{"formula": "amorphous In2O3", "case": "H atom (of a hydroxyl; nearest O at 0.983 and 1.76 Å; its O has In at 2.34 Å (which has 6 O), In at 2.37 Å (6 O), In at 2.38 Å (5 O), In at 2.48 Å (6 O)) at interstitial H (charge -1; as a hydroxyl; nearest metals In at 2.4 Å, In at 2.6 Å, In at 2.6 Å, In at 2.9 Å and In at 2.9 Å)", "xc": "HSE06 on r2SCAN geometries", "remark": "such values missed their lab check, which had only other elements; a learned potential made the glass; it may ionize in a larger cell; metals trap two of the electrons, and in HSE06 such forms are almost never as stable as charge +1; includes a lasting rearrangement of the glass", "nuclear quadrupole coupling constant C_Q of ²H [MHz]": 0.236, "EFG asymmetry parameter η": 0.01}
{"formula": "amorphous InGaZnO_x (In/Ga/Zn molar ratio 10/1/1)", "case": "O atom (bonded to 2 In and 1 Ga; 3.38 Å from the defect) at interstitial H (charge -1; as H on metal; nearest metals In at 1.8 Å, In at 2.8 Å, Zn at 2.9 Å, Ga at 3.2 Å and In at 3.2 Å)", "xc": "r2SCAN meta-GGA", "remark": "not checked against measurements; a learned potential made the glass; usually not the lowest form at this charge; includes a lasting rearrangement of the glass; without the cell's charged background, about 0.2 eV higher per unit of positive charge; with the core hole its sign may differ", "initial-state contribution to the O 1s binding energy shift from the average over O atoms in the defect-free film [eV]": -0.11, "initial-state chemical shift of the O 1s XPS binding energy from the same atom's defect-free value [eV]": -0.19}
{"formula": "BN", "sg": "F-43m", "case": "(100) cleavage, cleaved between atomic layers 0.90 Å apart, one surface B-terminated and the other N-terminated", "xc": "HSE06 on r2SCAN geometries", "remark": "not checked against measurements; may depend on the slab's thickness", "relaxed W_sep (1×1 cell, total for the two surfaces) [J/m2]": 19.21}
{"formula": "clean AlSb(110)", "case": "reaction Al(CH3)3(g) → Al(CH3)2* + CH3* (dissociative adsorption; Al(CH3)2 goes to the Sb atom and CH3 to the Al atom) at two bonded surface atoms (bare Al and bare Sb), 1.61 nm² cell", "xc": "HSE06-D3(BJ)//r2SCAN+rVV10", "remark": "r2SCAN+rVV10 missed its lab check on barriers", "ΔE‡ (from the adsorbed state) [eV]": 0.14, "relative energy of the transition state (zero = separated reactants) [eV]": -1.24, "energy barrier of the reverse step [eV]": 0.41}